First-principles data

Task: estimate the PBEsol result for trigonal Nb₄MoSi₃C₈ (P3m1) (under biaxial strain of -1.6% in the (0001) plane).
Answer: density of states N(E) averaged over approximately EF ± 0.4 eV 0.462 states/eV per atom, ΔE vs. the undeformed cell 7.444 meV per atom and avg. in-plane stress (+ = tension) -6.074 GPa